We ran ωB97X-D3(BJ) on the gas-phase ligand exchange TaBr5 + BH3 → TaHBr4 + BH2Br and found that its r_Ta–H (new bond in product 1) is 1.72 Å, its Mayer bond order (MBO) of the newly formed Ta–H bond in the first product is 0.95, its Hirshfeld charge q(Ta) in the first product is 0.47 e, its r(B–Br) for the bond formed in the second product is 1.89 Å, its B-Br Mayer BO (bond formed, product 2) is 1.34 and its Hirshfeld charge at the B center of the second product is 0.15 e.
When gaseous TaH2Cl⁺ (doublet, cation of: chlorodihydridotantalum) is calculated with ωB97X-D3(BJ), the distance from central Ta to ligand H is 1.733 Å, the Ta–Cl separation is 2.171 Å, the smallest Cl–Ta–H valence angle is 106 deg, the largest Cl–Ta–H bond angle is 107 deg and the angle between two Ta–H bonds is 112 deg.